Computed values

bare tetragonal W$_2$N(001), of the β-Mo$_2$N type, ordered monolayer of the thiol C6H6S (R-SH → RS* + ½ H2, R = phenyl), 3.64 molecules per nm², 2 per cell
functional: rev-vdW-DF2
remark: not checked against measurements
substrate workfunction (WF) before SAM deposition: 4.23 eV

Si(100)-(2×1), with one Cl on each dimer atom, etch step (*Ge)(*Si)(*SiCl)SiCl + Cl2(g) → (*Si)(*SiCl)SiCl2 + *GeCl (Cl2 breaking the Si-Ge back bond; Ge in place of one of the site's Si neighbours), 1.18 nm² cell
functional: HSE06-D3(BJ)//r2SCAN+rVV10
remark: not checked against measurements
reactant adsorption energy (negative if bound): -0.19 eV
energy change on forming the product from the separated reactants: -1.23 eV

Be-substituted SiGe (F-43m, 1.56% Be occupancy on the Ge site, 3.7×10²⁰ cm⁻³), ordered alloy, periodic array of neutral dopants, at the undoped r2SCAN lattice, no spin-orbit coupling
functional: r²SCAN
remark: the same calculation in HSE06 missed its lab check
hole optical mass: 0.327 mₑ
unscreened Drude plasma energy: 1.76 eV

hexagonal lanthana, indium substituting for lanthanum
functional: r²SCAN
remark: this charge state isn't settled
indium Bader net charge at a total defect charge of +3: 1.89 e

diamond(111), with one H on each top C atom, ordered monolayer of the alkyne C14H26 (C-H* + R-C≡CH → C-CH=CHR*, R = dodecyl), 5.21 molecules per nm², 2 per cell
functional: BEEF-vdW on rev-vdW-DF2 geometries
remark: not checked against measurements
ΔE$_{rxn}$ per molecule (vs uncoated surface + gas, negative if favourable): -1.61 eV

hexagonal vanadium aluminum carbide (V$_2$AlC) (space group P6$_3$/mmc), antimony interstitial
functional: r²SCAN
remark: not checked against measurements; it pushes an atom of Al off its site
dissolution energy of Sb, referenced to bulk Sb: 4.49 eV

initially bare tetragonal SrTiO3(001), TiO2-ended, after adsorbing 5.0 HBr per nm², 1.21 nm² cell
functional: r2SCAN+rVV10
remark: a rebuilt layer, which a real surface needn't reach
energy of the highest occupied electronic state in the slab's upper half, with the vacuum level at zero: -7.58 eV
CBM of the slab's upper half vs. vacuum: -5.28 eV

MoBr* → Mo* + Br* step on Si-terminated Mo$_3$Si(110) carrying a preadsorbed silicon density of 14.8 per nm², 1.35 nm² cell
functional: harmonic transition-state theory on RPBE//rev-vdW-DF2
remark: the surface itself rearranges; the layer has a lower arrangement that the search missed; the layer rearranges into a higher form than its reference, and a lower one may exist
log10 of the forward rate constant in s⁻¹ at 200 °C: 5.3
log10 of the forward rate constant in s⁻¹ at 300 °C: 6.5
log10 of the forward rate constant in s⁻¹ at 400 °C: 7.3
lg(k$_{rev}$/s⁻¹) at 300 °C, site-normalised, unit coverages: 12.0

zinc-blende InP (space group F-43m), interstitial Ni, in the lowest form on its migration path
functional: r²SCAN
remark: this method missed its lab check
V$_{rel}$ (q = 0): 3.8 Å^3

cubic ordered Mg$_{0.125}$Zn$_{0.875}$Se (space group F-43m), yttrium substituting for zinc, an ordered alloy, on the 4b site with 4 Se neighbours at a mean 2.47 Å
functional: DD-RSH-CAM + a hydrogenic model with r2SCAN's band mass
remark: this method missed its lab check
transition level ε(+/0) measured from the VBM: 3.18 eV
transition level ε(+/0) measured down from the CBM: 0.02 eV

palladium interstitial in amorphous Ti$_{35}$Al$_{15}$N$_{50}$, relaxed from the largest voids, mean over sites
functional: RPBE on r2SCAN geometries
remark: the same calculation in r2SCAN missed its lab check; a learned potential made the glass; other atoms move most in some hops; the glass settled further at some sites; single hops understate the barrier to diffusion
lowest barrier for a single hop: 1.23 eV
transition-state solution energy for the easiest hop, relative to bulk palladium: 2.06 eV

amorphous In-Zn mixed oxide with a molar In-to-Zn ratio of 1:2, O atom (bonded to 3 Zn; 1.52 Å from the defect) at interstitial H (charge +1; as a hydroxyl; nearest metals Zn at 2.3 Å, Zn at 2.4 Å, Zn at 2.6 Å, Zn at 2.6 Å and Zn at 2.6 Å)
functional: r²SCAN
remark: such values missed their lab check; a learned potential made the glass
C_Q (e²qQ/h) of ¹⁷O: 3.01 MHz
electric-field-gradient (EFG) asymmetry η: 0.32

P-3m1 hexagonal La$_2$O$_3$ (0001) film, free-standing, 6 cation layers, indexed on a 3.9 × 3.9 × 6.1 Å cell, 2×2 cell, bare, doped with 1 Hf for La and 1 N for O per 53 Å² cell, dopants in the outermost cation layer
functional: PBEsol on r2SCAN+rVV10 geometries
remark: the same calculation in r2SCAN+rVV10 missed its lab check; includes a lasting rearrangement of the host
segregation energy from the film's middle (negative if favorable): -0.877 eV per Hf

N atom adsorbed on Ru(0001) at a PF$_3$ precoverage of 2.9 nm⁻², 1.02 nm² cell
functional: r2SCAN+rVV10//rev-vdW-DF2
remark: the same calculation in rev-vdW-DF2 missed its lab check on clean surfaces
formation energy relative to NH$_3$(g) and H$_2$(g): -0.32 eV
E$_{ads}$ − E$_{ads}$(clean surface), positive if weaker: 0.05 eV

a single Co adatom on Mo(110) with Cr in a quarter of its top layer
functional: transition-state theory on RPBE with PBEsol's prefactor
remark: not checked against measurements; functionals disagree on its spin; the added element's arrangement is assumed
single-path hopping rate in the most favourable direction at 25 °C: 480 s⁻¹
single-path hopping rate in the most favourable direction at 100 °C: 42000 s⁻¹
single-path hopping rate in the most favourable direction at 250 °C: 7e+06 s⁻¹
single-path hopping rate in the most favourable direction at 400 °C: 1.2e+08 s⁻¹

tetragonal hafnium silicate (HfSiO$_4$) (space group I4$_1$/amd), antimony substituting for hafnium, charge -2, spin 1/2, about D2d symmetry, nucleus: Si with 4 O at 1.61 to 1.65 Å, 3.03 Å from the atom with the most spin, mean of 2 alike
functional: r2SCAN on HSE06 geometries
remark: this charge is never the stable one
∫(ρ↑ − ρ↓) dV over the atom's Voronoi cell: 0.011 electrons

the gas-phase addition Mo((CH3)3CN)2(N(CH3)2)2 + N2H4 → Mo((CH3)3CNH)((CH3)3CN)(N(CH3)2)2(NH2NH)
functional: PW6B95-D3(BJ)//ωB97X-D3(BJ)
remark: not checked against measurements
ΔH of reaction at 298 K: 17.1 kJ/mol

reaction Ru(chd)(CO)* → Ru(chd)* + CO* on Al/Ru-terminated RuAl(110), chd: 1,3-cyclohexadiene
functional: harmonic transition-state theory on optB88-vdW//rev-vdW-DF2
remark: the same calculation in rev-vdW-DF2 missed its lab check on barriers
log10 of the forward rate constant in s⁻¹ at 200 °C: 10.3
log10 of the forward rate constant in s⁻¹ at 300 °C: 10.9
log10 of the forward rate constant in s⁻¹ at 400 °C: 11.3
lg(k$_{rev}$/s⁻¹) at 300 °C, site-normalised, unit coverages: 7.8

F-terminated β-Ga$_2$O$_3$(010) (11.6 F/nm²), ligand transfer F* + TiBr4 → Br* + TiFBr3, which hands Br to a top Ga atom (originally bonded to 3 F and 2 O), 1.37 nm² cell
functional: HSE06-D3(BJ)//r2SCAN+rVV10
remark: r2SCAN+rVV10 missed its lab check on barriers; a higher saddle may lie on the way; the surface is metastable, as it has a lower form
barrier height measured from the adsorbed state: 0.45 eV
TS energy relative to separated reactants: -1.17 eV
reverse barrier from the adsorbed products: 0.31 eV

H interstitial in amorphous SnO$_2$, 156-atom sample no. 6, Fermi level at the conduction band minimum, against ½H2
functional: HSE06
remark: a learned potential made the glass; not checked against measurements
formation energy at the most stable site in charge state +1: -1.97 eV
minimum E$_{form}$ over sites (q = -1, non-hydride structures omitted at q = -1): 0.46 eV
minimum E$_{form}$ over sites (q = -1, hydroxyl next to 2 trapped electrons): -0.84 eV

amorphous In-Ga-Zn oxide (In:Ga:Zn = 10:1:1), O atom (bonded to 3 In and 1 Zn; 2.88 Å from the defect) at an O vacancy (charge 0; the missing O was bonded to 3 In and 1 Ga; nearest metals Ga at 1.5 Å, In at 2.2 Å, In at 2.2 Å, In at 2.8 Å and In at 3.6 Å)
functional: r²SCAN
remark: such values missed their lab check; a learned potential made the glass; the structure isn't a minimum in HSE06; includes a lasting rearrangement of the glass; the sign means little, as η is near 1
C_Q (e²qQ/h) of ¹⁷O: -3.02 MHz
electric-field-gradient (EFG) asymmetry η: 0.94

hexagonal niobium nitride (NbN) (space group P-6m2), antimony impurity atoms dissolved, rich limits set by the pure elements or spontaneous vacancies, ignoring other compounds
functional: optB86b-vdW on r2SCAN geometries
remark: the same calculation in r2SCAN missed its lab check; this route is in doubt
equilibrium activation energy Q for diffusion via N vacancies in the Nb-rich limit, measured from its lowest-energy site: 7.38 eV
equilibrium activation energy Q for diffusion via N vacancies in the N-rich limit, measured from its lowest-energy site: 15.39 eV

surface reaction CH$_2$CH(CH)O* + O* ⟶ CHCH(CH)O* + OH* on the Ir(100) slab
functional: rev-vdW-DF2
breaking C-H bond distance at the TS: 1.43 Å
H–O distance in the transition state, forming bond: 1.25 Å
absolute value of the transition-state imaginary frequency, frozen slab: 1602 cm-1
net atomic Bader charges summed over the adsorbate in the transition state: -1.24 e
ZPE correction to E$_a$,fwd: -0.18 eV

surface-bound N atom on the Sc-terminated ScSi(010) slab, axes c < a < b, 1.7 N atoms/nm², most stable site
functional: rev-vdW-DF2
remark: run without spin, though it may be magnetic
N height above the topmost atoms of the clean surface: 0.66 Å
nearest-neighbor N–Si distance: 1.97 Å
nearest-neighbor N–Sc distance: 2.08 Å
net charge on nitrogen (Bader partitioning): -1.85 e

sapphire (aluminum oxide), defect pair of magnesium substituting for aluminum and zirconium substituting for aluminum, in its lowest form at each charge
functional: DD-r2SCAN
remark: not checked against measurements
relaxation volume in charge state -1 with the Fermi level at the valence band maximum: 16.7 Å^3
relaxation volume ΔV$_{rel}$ of the -1 charge state, Fermi energy at the conduction band edge: 8.7 Å^3

Ge on Si's site near the interface of HfO2/SiO2 on Si(001), 1.2 Å into the amorphous SiO2 from interface 2, the first interface of SiO2 with HfO2, at a site bonded to 4 O
functional: r²SCAN
remark: one site in one model; includes a wider rearrangement of the stack; the same calculation in HSE06 missed its lab check
effective U for charge state -1: -1.25 eV

Al2O3 on Al0.25Ga0.75N(0001), Ga atom (bonded to 3 N at 1.99 to 2.12 Å and 1 Al at 2.76 Å; 1.8 Å from the defect's centre; 3.3 Å into the Al0.25Ga0.75N from the interface at the Ga face (0001) of Al0.25Ga0.75N) at an N vacancy (charge -1; 4.0 Å into the Al0.25Ga0.75N from the interface at the Ga face (0001) of Al0.25Ga0.75N) in a stack
functional: PBEsol ΔSCF on HSE06 geometries
remark: atoms' shifts narrowly missed their lab check; one small model of the interface; the glass has partly ordered
XPS binding-energy shift of Ga 2p from the same atom's defect-free value: -1.06 eV
initial-state term of ΔE$_B$(Ga 2p) relative to the same atom in the defect-free model: -0.52 eV
Ga 2p ΔBE, final-state part (with defect minus without, same atom): -0.54 eV

ordered Hf$_{0.5}$Zr$_{0.5}$O$_2$ (space group Pc), defect pair of tantalum substituting for hafnium and a hydrogen interstitial, net spin 0 μB at charge -2 and 1 μB at charge -3
functional: HSE06
remark: such values missed their lab check
Franck–Condon shift d$_{FC}$ in charge state -2, from the geometry of charge state -3: 0.79 eV
Huang-Rhys parameter for charge state -2, from the relaxed geometry of charge state -3: 20
effective vibrational quantum ħΩ at charge -2 along the generalized coordinate Q between charge states -2 and -3: 30 meV
Franck–Condon shift d$_{FC}$ in charge state -3, from the geometry of charge state -2: 0.71 eV
Huang-Rhys parameter for charge state -3, from the relaxed geometry of charge state -2: 18
effective vibrational quantum ħΩ at charge -3 along the generalized coordinate Q between charge states -2 and -3: 29 meV

dissociation step *RhCl(CO)$_2$ → *RhCl(CO) + *CO on B/Rh(211) with 10.3 B atoms per nm² already on the surface, 1.07 nm² cell
functional: optB88-vdW//rev-vdW-DF2
remark: the same calculation in rev-vdW-DF2 missed its lab check on clean surfaces' barriers; it may split as it lands
energy barrier for the surface reaction from the adsorbed initial state: 0.18 eV

titanium at the coincidence-lattice interface of copper (111) with the oxygen-terminated (0001) face of α-phase Al$_2$O$_3$, one solute atom per 0.72 nm², matched at 13:4 surface cells, rotated by 13.9°, Al2O3 strained by -4.2% and -4.2%
functional: PBEsol
remark: the same calculation in r2SCAN missed its lab check; an idealized interface, with no sites tried inside the Al2O3; a lower, rearranged form isn't counted; may depend strongly on the coverage; the fracture surfaces are metastable; the conductor would break within itself first; the bare oxygen-rich face may have a lower form
free-surface minus interface segregation energy per solute atom (Rice-Wang, negative = embrittling), with the solute on the Cu fracture surface: 4.69 eV

slab model of the orthorhombic Pca21 HfO$_2$ (011) surface (free-standing, 8 cation layers), polar axis c, with 2 × (F⁻ added on the positive face and O replaced by F on the negative face) per 37 Å² cell
functional: one-shot HSE06 on r2SCAN+rVV10 orbitals and geometries
remark: not checked against measurements; the bare film is only metastable; it may have no barrier to the lower form; only metastable
ionization energy shift with respect to the bare film (referenced to the bulk band edge, average of both faces): -0.24 eV

In-Ga-Zn oxide (amorphous, 1:3:6 metal atomic ratio), H atom (neighbours Zn at 1.73 Å (which has 4 O), In at 2.03 Å (5 O); nearest O at 2.66 and 2.68 Å) at an O vacancy holding one H (charge 0; as H on metal; the missing O was bonded to 3 In and 1 Zn; nearest metals Zn at 2.3 Å, In at 2.3 Å, In at 2.3 Å, In at 2.6 Å and In at 3.0 Å)
functional: r²SCAN
remark: not checked against measurements; a learned potential made the glass; it may ionize in a larger cell; this form is never the stable one in HSE06
isotropic part of the ¹H hyperfine tensor: 68.9 MHz
smallest-magnitude principal value of the ¹H hyperfine tensor: 65.9 MHz
A$_{mid}$(¹H) (hyperfine principal value of intermediate magnitude): 66.7 MHz
principal hyperfine parameter A$_{ii}$ of ¹H (largest in magnitude): 74.0 MHz